pristine palladium (111) substrate, W atom (in Cl4W; bonded to 4 Cl, and to 4 Pd of the surface) of the adsorbed product of the step WCl5 → WCl4* + Cl*, coverage 0.95 × 10¹⁴ cm⁻² | r²SCAN+rVV10 (remark: the product may have lower forms) | shortest W–Cl bond length 2.30 Å | maximum W–Cl bond length 2.42 Å | shortest W–Pd bond length to the surface 2.45 Å | max. W-Pd bond length (adsorbate-substrate) 2.91 Å | perpendicular height above the outermost heavy atom of the adsorbate-free substrate 1.9 Å